Simulation summary

| formula | symmetry | method | mixing energy relative to LiTaO<sub>3</sub> and LiNbO<sub>3</sub> in the R3c structure [meV per atom] |
|---|---|---|---|
| Li2TaNbO6 | R3 | LAK | 2.407 |